DFT results

bilayer of H-MoSeTe (Te-Mo-Se from the bottom) on H-MoSeTe (Se-Mo-Te from the bottom) in AbA AbA stacking, stacking order: bottom → top, anions: uppercase by optB86b-vdW (remark: not checked against measurements; sensitive to the choice of valence shells) => energy relative to AbA BcB stacking 74.73 meV per unit cell, interlayer spacing between the facing atomic planes 4.182 Å
MoSSe homobilayer with atomic sequence S-Mo-Se-Se-Mo-S from the bottom, stacked midway between AbA BcB and AbA CaC, in-plane lattice strained +2% along both axes, site letters run upward, cations lowercase and anions uppercase by optB86b-vdW (remark: not checked against measurements; sensitive to the choice of valence shells) => energy relative to AbA BcB stacking 16.28 meV per unit cell, interlayer spacing between the facing atomic planes 3.306 Å